First-principles data

## InSn (space group P63/mmc), (10-10) surface, 15.9 Å film
revPBE results
mean density of states in a window of roughly ±0.2 eV centred on EF: 0.560 states/eV per atom

## MgW (space group Cmmm), (100) surface, 11.8 Å film
DFT (LDA) results
mean density of states in a window of roughly ±0.2 eV centred on EF: 0.774 states/eV per atom

## Fe2PtPd (space group Pmmm), (110) surface, 8.7 Å film
DFT (LDA) results
mean density of states in a window of roughly ±0.2 eV centred on EF: 0.932 states/eV per atom
spin polarization near the Fermi level: -63.77 %
maximum local spin moment: 3.056 Bohr magnetons

## TiH2, (101) film, about 8 Å thick, with Cl for the outermost H
DFT-PBEsol results
mean density of states in a window of roughly ±0.2 eV centred on EF: 0.426 states/eV per atom

## 1T-PtSe2 (space group P-3m1), sheet, 4 layers
r2SCAN+SOC results
remark: doubtful
mean density of states in a window of roughly ±0.2 eV centred on EF: 0.129 states/eV per atom

## TaNb2WO8 (space group Cmm2), (010) surface, 7.0 Å film
DFT-PBE results
mean density of states in a window of roughly ±0.2 eV centred on EF: 0.485 states/eV per atom

## Ag2In5, (001) film, about 7 Å thick ({210} on the underlying cubic axes), with Sn for the outermost In
DFT-PBEsol results
remark: doubtful
mean density of states in a window of roughly ±0.2 eV centred on EF: 0.454 states/eV per atom

## HfZrN (space group Cmmm), (100) surface, 15.0 Å film
DFT-PBEsol results
mean density of states in a window of roughly ±0.2 eV centred on EF: 0.634 states/eV per atom

## ZrTiSi4 (space group Amm2), (010) surface, 3.6 Å film
DFT-PBEsol results
mean density of states in a window of roughly ±0.2 eV centred on EF: 0.956 states/eV per atom

## Lu2Pd2Pb (space group P4/mbm), (100) surface, 11.5 Å film
DFT-PBEsol results
mean density of states in a window of roughly ±0.2 eV centred on EF: 0.507 states/eV per atom

## Nb2AlC MAX phase
DFT (r2SCAN) results
mean density of states in a window of roughly ±0.2 eV centred on EF: 0.379 states/eV per atom

## rock-salt indium mononitride (space group Fm-3m), (001) surface, 18.6 Å film
DFT-PBEsol results
remark: doubtful
mean density of states in a window of roughly ±0.2 eV centred on EF: 0.053 states/eV per atom